| formula | case | method | remark | result |
|---|---|---|---|---|
| Mo(110) surface reaction step MoF$_{5}$(s) + BH$_{2}$(s) → MoF$_{4}$(s) + BH$_{2}$F(s), with (s) denoting an adsorbed surface species | - | RPBE//rev-vdW-DF2 | this method puts whole depositions too far uphill | reaction energy relative to isolated adsorbed species, without coadsorbate interactions -0.25 eV |
| surface step AlH$_{2}$* + NiCl$_{2}$* → AlH$_{2}$Cl* + NiCl* on the Al/Ni-terminated (110) face of NiAl | - | rev-vdW-DF2 | this method puts whole depositions too far uphill | reaction energy relative to isolated adsorbed species, without coadsorbate interactions -0.34 eV |
| reaction of adsorbed NH$_{3}$ with adsorbed O to form adsorbed NH$_{2}$ and adsorbed OH on the Si-terminated (10$\bar{1}$2) facet of TaSi$_{2}$ | - | r2SCAN+rVV10//rev-vdW-DF2 | not checked against measurements; the surface itself rearranges | reaction energy relative to isolated adsorbed species, without coadsorbate interactions -0.14 eV |
| Ru(0001) (clean surface) | reaction MoO2Cl2 → MoO2Cl* + Cl* at a full inhibitor layer of acetic acid (bound by AcOH → C2H3O2* + ½ H2; 7.6 per nm²), less one molecule per cell,, A = 1.57 nm² per cell | rev-vdW-DF2//r2SCAN+rVV10 | not checked against measurements | ΔE$_{r}$ for forming the adsorbed products from the non-interacting reactants -0.34 eV |